DFT results

* LaAgO3 (Pm-3m): SevenNet-l3i5 (machine-learned potential) relative energy E_rel (reference: R-3c structure) 197.7 meV atom⁻¹
* ilmenite LiNbO₃: LDA relative energy E_rel (reference: R-3c structure) 14.01 meV atom⁻¹
* LaGaO3 (Pm-3m): LDA (remark: doubtful: it includes the strain energy of another functional's geometry) relative energy E_rel (reference: R-3c structure) 41.31 meV atom⁻¹
* InF₃ (indium fluoride) (R-3c), geometry optimized from trigonal R32: PET-MAD-S 1.6 (machine-learned potential) relative energy E_rel (reference: R-3c structure) 0.00 meV atom⁻¹
* LaAlO3 (I4/mcm): LDA (VWN) (remark: doubtful: it includes the strain energy of another functional's geometry) relative energy E_rel (reference: R-3c structure) -0.26 meV atom⁻¹
* YScO3 (I4/mcm): PBE (remark: doubtful: it includes the strain energy of another functional's geometry) relative energy E_rel (reference: R-3c structure) 108.9 meV atom⁻¹
* CuNbO₃ (copper niobium oxide) (R3c): PBE+D2 (remark: doubtful: it includes the strain energy of another functional's geometry) relative energy E_rel (reference: R-3c structure) 0.42 meV atom⁻¹